{"compound": "dissociative ionization of gaseous GeCl2(OH) to GeCl2⁺ + OH + 2e⁻ by electron impact", "method": "B2GP-PLYP-D3(BJ)//ωB97X-D3(BJ)", "remark": "not checked against measurements", "thermodynamic energy threshold E_thr at 0 K [eV]": 12.29}
{"compound": "the gas-phase dissociative electron attachment e⁻ + PCl2(OtBu) → PCl(OtBu) + Cl⁻", "method": "B2GP-PLYP-D3(BJ)//ωB97X-D3(BJ)", "remark": "not checked against measurements", "thermodynamic energy threshold E_thr at 0 K [eV]": -0.12}